Simulation summary

formula, symmetry, case, functional, result
NaAuH₂O₂, #6, on the lattice of NaAgH2O2, PBEsol, mean NN distance 1.424 angstrom; average Au-site bond length (10 nearest neighbors) 2.504 angstrom
HfNbAlC, #164, -, LDA, formation enthalpy -0.7 eV/atom